Crystal, Symmetry, Method, Remark, Heat of formation [eV atom⁻¹]
ordered In0.625Al0.375As, Cm, r2SCAN+SOC, doubtful: it includes the strain energy of another functional's geometry, -0.47